Simulation summary

| Formula | Space group | Case | Functional | Remark | Result |
|---|---|---|---|---|---|
| niobium(IV) carbide (NbC) | #225 | N$_{i}$ defect, another low site, N takes a site of C and pushes that atom out, N next to 6 Nb and 1 C, host C displaced off the lattice sites, 0.21 Å from the nearest ideal C site | r2SCAN | - | N Bader charge -1.65 e; volume of the N atom's Bader basin 11.1 Å3 |
| rocksalt lead(II) selenide | #225 | Ti$_{i}$ defect | HSE06 | a lower state may be missing; spin-orbit coupling matters here, and is left out; less sure for a partly filled d or f shell; this method missed its lab check | ε(3+/2+) − E$_v$ 0.70 eV; E$_c$ − ε(3+/2+) 0.02 eV |
| zinc(II) oxide (ZnO) | - | Li$_{Zn}$ defect, charge -1 | PBEsol (partly with r2SCAN force constants) + T-matrix | not checked against measurements; the defect's scattering is probably a little low; a charged defect's resonance can depend on the cell's size | first (lowest) phonon-scattering resonance frequency, from phase shifts, whether sharp or broad 5.3 THz |
| gallium zinc oxide (amorphous, 2 Ga per 1 Zn) | - | O atom (neighbours Ga at 1.85 Å (which has 5 O), Zn at 1.89 Å (4 O), Ga at 1.97 Å (4 O); 2.52 Å from the defect) at an O vacancy holding one H (charge +1; as H on metal; the missing O was bonded to 2 Ga and 1 Zn; nearest metals Ga at 1.6 Å, Zn at 1.9 Å, Ga at 2.1 Å, Zn at 3.4 Å and Zn at 3.7 Å) | LAK ΔSCF on r2SCAN geometries | not checked against measurements; a learned potential made the glass; without the cell's charged background, about 0.2 eV higher per unit of positive charge | O 1s core-level shift (CLS) from the mean O binding energy in the pristine film -0.86 eV |
| purple gold (AuAl$_2$) | #225 | Ta$_{Al}$ defect, rich limits set by the pure elements or spontaneous vacancies, ignoring other compounds | r2SCAN | not checked against measurements | defect formation energy of dissolved Ta, Au-rich chemical potentials, bulk Ta reference 1.18 eV; defect formation energy of dissolved Ta, Al-rich chemical potentials, bulk Ta reference 1.91 eV |
| rhombohedral antimony tritelluride | - | Li$_{Sb}$ defect, in the growth that favours it most, with chemical potentials relative to the elements of -1.77 eV for Li and -0.33 eV for Sb | r2SCAN+rVV10 with HSE06 band edges | an unsure finite-size correction; not checked against measurements | formation energy in the -2 charge state with the Fermi level at the valence band maximum 0.13 eV; formation energy (E$_F$ = E$_g$/2) -0.30 eV |
| reaction ScBr3* + Si* → ScBr2* + SiBr* on Sc/Si-terminated ScSi(010) (axes c < a < b) | - | - | rev-vdW-DF2 | this method puts whole depositions too far uphill; an adsorbate has partly split | ΔE of reaction with adsorbates at infinite separation 1.63 eV |
| polar o-HfO$_2$ with 18.8% of the cations replaced by Pr and 4.69% of the O sites left vacant as compensation | - | stress-free, one quasi-random Hf26Pr6O61 cell | r2SCAN+rVV10 | the polar phase is strongly distorted | average clamped static dielectric constant 22.9; clamped static relative permittivity along a (long axis) 21.7; low-frequency dielectric constant along [010], clamped cell 23.5; κ along the polar axis c (static, fixed strain) 23.6 |
| rutile stannic oxide | #136 | oxygen monovacancy (V_O), neutral | HSE06 (partly with r2SCAN force constants) + T-matrix | not checked against measurements; a lower structure may have been missed; this charge state may not be the stable one | first (lowest) phonon-scattering resonance frequency, from phase shifts, whether sharp or broad 1.8 THz |
| nitrided SiO$_2$ film on the Si(001) substrate | - | O atom (bonded to 2 Si at 1.64 to 1.65 Å with an angle of 127°; 2.8 Å from the defect's centre; 1.9 Å into the amorphous SiO2 from the interface) at a Si dangling bond (backed by three Si) with added OH (charge 0; 0.1 Å into the Si from the interface) in a stack | r2SCAN ΔSCF on HSE06 geometries | atoms' shifts narrowly missed their lab check; one small model of the interface | O 1s chemical shift relative to the same atom in the absence of the defect 0.33 eV |
| reaction Zn(C2H5)2(g) + 1/3 [CuI]3(g) → Cu(s) + Zn(C2H5)I(g) + 1/2 C2H4(g) + 1/2 C2H6(g) | - | - | r2SCAN+rVV10//rev-vdW-DF2 | this method missed its lab check, putting depositions too far uphill | ΔE$_{el}$ for the reaction -1.15 eV; reaction free energy at 200 °C with each gas at 1 bar -1.55 eV; reaction free energy at 300 °C with each gas at 1 bar -1.63 eV; reaction free energy at 400 °C with each gas at 1 bar -1.70 eV |
| m-zirconium oxide | - | Li$_{Zr}$ defect, charge -2, spin 1/2, about C1 symmetry, nucleus: O with 3 Zr at 2.03 to 2.18 Å, 2.85 Å from the atom with the most spin | HSE06 | this charge is never the stable one | ¹⁷O HFC principal value A$_{ii}$ (lowest in magnitude) -0.03 MHz; ¹⁷O HFC principal value A$_{ii}$ (second largest in magnitude) -0.39 MHz; ¹⁷O A-tensor eigenvalue of largest magnitude -16.7 MHz; core contribution to the ¹⁷O Fermi contact term 4.52 MHz |
| InGaZnO$_4$ in the amorphous phase | - | In atom (bonded to 5 O; to 6 O without the defect; 3.03 Å from the defect) at an O vacancy with one H 3.5 Å away (charge -1; as H on metal; the missing O was bonded to 3 In and 1 Zn; the metals nearest to the vacant site are Zn at 1.5 Å, Zn at 1.7 Å, Zn at 1.8 Å, Zn at 2.4 Å and Zn at 3.2 Å) | HSE06 on r2SCAN geometries | such values missed their lab check, which had only other elements; a learned potential made the glass; metals trap two of the electrons, and in HSE06 such forms are almost never as stable as charge +1; includes a lasting rearrangement of the glass | ¹¹⁵In quadrupolar coupling constant C_Q -267 MHz |
| gallium(III) nitride (GaN) | - | (B$_{Ga}$–Cd$_{Ga}$) defect complex, charge -1, C1 symmetry, local vibrational mode: the 7th highest of 7, in a phonon gap | r2SCAN | its lab check passed, but had no case like this | harmonic vibrational frequency shift on substituting ¹⁰B for the defect's ¹¹B 4.1 cm⁻¹ |
| the second transition state in the aqueous oxidation of the Si-H bond of Si(SiH3)(OH)2-H (a cluster model of silicon) by peracetic acid with HF | - | 3 further explicit waters, etchant at 1 mol/L, its parts already together, multistep oxidation; at this point: H-O forms, Si-H breaks, O-O breaks and 4 H transfers | B3LYP-D4/C-PCM | - | Si(central)–H(leaving) bond length 1.583 Å; imag. freq. (abs. value) 583 cm⁻¹ |
| cobalt (Co) | #194 | in shear on (0001) along [2-1-10], other stresses relaxed | PBEsol | past the first instability in PBEsol | Cauchy shear stress τ under 12.2% shear deformation 10.0 GPa; Cauchy shear stress τ under 14% shear deformation 10.4 GPa; Cauchy shear stress τ under 14.9% shear deformation 10.5 GPa; Cauchy shear stress τ under 16.2% shear deformation 10.4 GPa; Cauchy shear stress τ under 17.5% shear deformation 10.0 GPa |